cubic AgCuSnZr (#216), cell parameters taken from ZrRhCuSn | r2SCAN meta-GGA | average nearest-neighbor distance ⟨dNN⟩ 2.791 angstrom | ⟨dNN⟩ (Ag site, 8-fold coordination) 2.791 angstrom
tetragonal PScZr (#129), cell parameters taken from ScTiP | r2SCAN meta-GGA | average nearest-neighbor distance ⟨dNN⟩ 2.585 angstrom | ⟨dNN⟩ (Zr site, 8-fold coordination) 2.684 angstrom
tetradymite (Bi2STe2), -3% [11-20] uniaxial strain, lateral dimensions fixed | r²SCAN+rVV10 | average nearest-neighbor distance ⟨dNN⟩ 2.990 angstrom | minimum first-shell coordination distance d_min of Te 3.011 angstrom | longest Te bond length in the first coordination shell 3.025 angstrom
VW2CN2 (Amm2), on the lattice of NbW2CN2 | r2SCAN meta-GGA | average nearest-neighbor distance ⟨dNN⟩ 2.195 angstrom | ⟨dNN⟩ (V site, 6-fold coordination) 2.206 angstrom
Sr4MgTe5 (R-3m), on the lattice of Ca4MgTe5 | r2SCAN meta-GGA | average nearest-neighbor distance ⟨dNN⟩ 3.126 angstrom | ⟨dNN⟩ (Sr site, 6-fold coordination) 3.196 angstrom
orthorhombic tridymite (SiO2) (C2221), +1% biaxial strain in the (001) plane, other dimensions held | HSE06 hybrid DFT | average nearest-neighbor distance ⟨dNN⟩ 1.606 angstrom | minimum first-shell coordination distance d_min of O 1.602 angstrom | longest O bond length in the first coordination shell 1.610 angstrom
tetragonal C7GeSi6 (#119), cell parameters taken from SnSi6C7 | r2SCAN meta-GGA | average nearest-neighbor distance ⟨dNN⟩ 1.923 angstrom | ⟨dNN⟩ (Ge site, 4-fold coordination) 1.983 angstrom
tetragonal C4HfMo2V (#139), cell parameters taken from HfNb2VC4 | r2SCAN meta-GGA | average nearest-neighbor distance ⟨dNN⟩ 2.197 angstrom | ⟨dNN⟩ (Mo site, 6-fold coordination) 2.227 angstrom